Formula; Space group; System; Method; Polycrystalline shear modulus in the Voigt-Reuss-Hill approximation [GPa]; Hill-averaged Young's modulus [GPa]; C11 [GPa]; C12 [GPa]; C13 [GPa]; C33 [GPa]
PtRh₂Y₃; P4/mmm; cell parameters taken from Sc₃Rh₂Pt; GGA-PBEsol; 42.79; 121.1; 285.6; 210.1; 229.4; 240.4